crystal  symmetry  functional  remark  result
KTe₂Ti  R3m  GGA-PBEsol  without LO-TO splitting  top zone-centre optical mode 251 cm^-1
In3Al3P4As2  P3m1  PET-OMat-S (machine-learned potential)  -  elastic stiffness c44 31.31 GPa; Poisson's ratio (Voigt–Reuss–Hill average) 0.269; Vickers hardness predicted by an empirical model 5.301 GPa; longitudinal acoustic velocity (polycrystalline average) 5.301 km s⁻¹; v_t (polycrystal) 2.978 km s⁻¹; Debye temperature from elastic wave velocities 340.0 K